| crystal | system | theory | remark | ⁶⁷Zn quadrupolar coupling constant C_Q [MHz] | EFG tensor asymmetry |
|---|---|---|---|---|---|
| amorphous indium zinc oxide with an atomic In:Zn ratio of 1:2 | Zn atom (bonded to 4 O; 2.33 Å from the defect) at interstitial H (charge -1; as a hydroxyl; nearest metals Zn at 2.3 Å, In at 2.4 Å, Zn at 2.5 Å, Zn at 2.6 Å and In at 3.1 Å) | r2SCAN meta-GGA | such values missed their lab check; a learned potential made the glass; it may ionize in a larger cell; metals trap two of the electrons, and in HSE06 such forms are almost never as stable as charge +1; includes a lasting rearrangement of the glass | -11.6 | 0.79 |
| amorphous Ga-Zn oxide (Ga:Zn = 1:2) | Zn atom (bonded to 4 O; 2.64 Å from the defect) at interstitial H (charge -1; as a hydroxyl; nearest metals Ga at 2.4 Å, Ga at 2.6 Å, Zn at 2.6 Å, Zn at 2.8 Å and Zn at 3.0 Å) | r2SCAN meta-GGA | such values missed their lab check; a learned potential made the glass; metals trap two of the electrons, and in HSE06 such forms are almost never as stable as charge +1 | 27.9 | 0.46 |